Calculations on chd adsorbed on Ru(0001) precovered with 11.8 H per nm² (1.02 nm² cell, chd: 1,3-cyclohexadiene) with optB88-vdW//rev-vdW-DF2 (remark: the same calculation in rev-vdW-DF2 missed its lab check on clean surfaces) yield an adsorption energy, with more negative values meaning stronger binding of -1.62 eV and an E<sub>ads</sub> − E<sub>ads</sub>(clean surface), positive if weaker of 0.67 eV.

Calculations on Rh(hfac)(CO)2 adsorbed on Rh(100) (hfac: hexafluoroacetylacetonate) with rev-vdW-DF2 (remark: this method missed its lab check) yield an adsorption energy, with more negative values meaning stronger binding of -4.26 eV and a formation energy referenced to solid Rh and gas-phase CH<sub>4</sub>, H<sub>2</sub>O, HF and H<sub>2</sub> of 9.83 eV.

Calculations on Sn(NMe2)4 adsorbed on Si(100)-(2×1), with one F on each dimer atom (molecular adsorbate, areal density 0.85 nm⁻²) with rev-vdW-DF2//r²SCAN+rVV10 (remark: not checked against measurements; at best metastable, as a reacted form is lower in r2SCAN+rVV10) yield an E<sub>ad</sub> (negative values indicate attraction to the surface) of -1.00 eV.

Calculations on HNMe2 adsorbed on GaN(0001), with H on three in four of the top Ga atoms (molecular adsorbate, areal density 0.95 nm⁻²) with RPBE-D3//r²SCAN+rVV10 (remark: not checked against measurements; the slab has an unscreened polarization field; a bond of the surface opens) yield an E<sub>ad</sub> (negative values indicate attraction to the surface) of -1.57 eV.

Calculations on AlHCl2 adsorbed on Al-terminated D023-ZrAl3(110) with r²SCAN+rVV10//rev-vdW-DF2 (remark: the same calculation in rev-vdW-DF2 missed its lab check) yield an adsorption energy, with more negative values meaning stronger binding of -2.34 eV and a reaction energy of formation from solid aluminum, gaseous HCl and gaseous H<sub>2</sub> of -4.02 eV.

Calculations on SiCl4 adsorbed on Si-terminated TaSi2(10-12) precovered with 11.8 Si per nm² (1.53 nm² cell) with RPBE//rev-vdW-DF2 (remark: the same calculation in rev-vdW-DF2 missed its lab check on clean surfaces) yield an adsorption energy, with more negative values meaning stronger binding of 0.25 eV and an E<sub>ads</sub> − E<sub>ads</sub>(clean surface), positive if weaker of 0.03 eV.

Calculations on HI on γ-TiAl(110), Al-terminated, precovered with I (7.3 nm⁻²) (1.37 nm² surface supercell) with rev-vdW-DF2 (remark: this method missed its lab check on clean surfaces; the surface itself rearranges; the layer rearranges into a lower form than its reference; the layer has a lower arrangement that the search missed; the search may have missed a lower arrangement of the layer; may include a further rebuilding of the surface) yield an adsorption energy, with more negative values meaning stronger binding of -0.31 eV and an E<sub>ads</sub> − E<sub>ads</sub>(clean surface), positive if weaker of -0.02 eV.

Calculations on SiO* on Mo<sub>3</sub>Si(110) (Si-terminated) with 11.8 O per nm² pre-adsorbed (1.35 nm² surface supercell) with rev-vdW-DF2 (remark: this method missed its lab check on clean surfaces; the surface itself rearranges; the layer rearranges into a higher form than its reference, and a lower one may exist; the layer has a lower arrangement that the search missed) yield an adsorption energy, with more negative values meaning stronger binding of -2.20 eV and an E<sub>ads</sub> − E<sub>ads</sub>(clean surface), positive if weaker of 0.50 eV.